First-principles data

## Ga3Ir2Ru [Cmmm, #65]
r²SCAN results
Ru 4d orbital occupancy per atom: 7.5
mean energy of the filled ruthenium 4d states measured from the Fermi level: -2.31 eV
Ir 5d orbital occupancy per atom: 8.1
mean energy of the filled iridium 5d states measured from the Fermi level: -3.20 eV
Ga 4s orbital occupancy per atom: 1.0
mean energy of the filled gallium 4s states measured from the Fermi level: -8.16 eV

## PtCa2BaO5 [Immm, #71]
r²SCAN results
energy separation ΔE to the next valence band: 0.13 eV

## Ra2MnWO6 [Fm-3m]
r²SCAN+U results
average QTAIM charge of Ra: 1.64 e
average QTAIM charge of Mn: 1.56 e
average QTAIM charge of W: 3.14 e
average QTAIM charge of O: -1.33 e

## TiTa3Al2C2 [P3m1]
r²SCAN results
Ti 3d orbital occupancy per atom: 2.8
mean energy of the filled titanium 3d states measured from the Fermi level: -2.50 eV
Ta 5d orbital occupancy per atom: 3.9
mean energy of the filled tantalum 5d states measured from the Fermi level: -3.45 eV
Al 3p orbital occupancy per atom: 2.3
mean energy of the filled aluminum 3p states measured from the Fermi level: -3.25 eV

## In2Mg5 [Ibam, #72]
r²SCAN results
resistivity × MFP, worst axis: 17.7 ×10⁻¹⁶ Ω m²

## Ba2Cu2CmNbO8 [P4/mmm]
r²SCAN results
formation energy from the elements: -2.56 eV/atom

## SnCrNaSe4 [Pm, #6]
r²SCAN+rVV10 results
energy above the convex hull: 8 meV per atom
energy of cohesion: 3.55 eV/atom
mass per unit volume: 4.85 g/cm3
DFT+SOC formation energy: -0.815 eV/atom

## RbGeCl2F [P2_1/m, #11]
r²SCAN+rVV10 results
volume per atom: 29.1 Å³ per atom